DFT results

DFT-LDA run on L10 PtPd(1 0 1) surface, 9.0 Å film (remark: doubtful: it includes the strain energy of another functional's geometry) finished: surface energy = 2.1 J/m2
DFT (r2SCAN) run on chalcopyrite BeSiAs2(1 1 0) surface (I-42d), 11.3 Å film finished: surface energy = 1.0 J/m2
DFT-LDA run on NaCl-type BaS(1 1 0) surface, 20.2 Å film (remark: doubtful: it includes the strain energy of another functional's geometry) finished: surface energy = 0.8 J/m2
DFT (PBE) run on low cristobalite (SiO2), (1 0 0) face, 5.1 Å film finished: surface energy = 0.6 J/m2 [experimental value: SiO2 (phase not stated): mean surface energy = 0.287 J/m² (surface free energy in vacuo)]
RPBE run on CSi2(1 0 0) surface (Imm2), 6.4 Å film finished: surface energy = 1.5 J/m2
DFT (r2SCAN) run on Rh2YSi2(1 0 0) surface (I4/mmm), 4.0 Å film finished: surface energy = 2.0 J/m2
PET-MAD-S 1.6 (machine-learned potential) run on Ga2NAs(11-20) surface (R3m), 7.3 Å film finished: surface energy = 0.3 J/m2
MACE-MPA-0 (machine-learned potential) run on SbAs(11-20) surface (R3m), 6.1 Å film finished: surface energy = 0.5 J/m2
PBEsol+D3 run on GaN(10-10) surface, 11.0 Å film finished: surface energy = 2.1 J/m2
DFT-LDA run on Ru3Fe(0001) surface (P63/mmc), 6.2 Å film (remark: doubtful: it includes the strain energy of another functional's geometry) finished: surface energy = 3.1 J/m2
DFT (PBEsol) run on NbAl (Cmmm), (010) surface, 19.3 Å film finished: surface energy = 1.9 J/m2
DFT (PBEsol) run on tetragonal HfO2(1 0 0) surface, 9.0 Å film (remark: doubtful: it includes the strain energy of another functional's geometry) finished: surface energy = 1.6 J/m2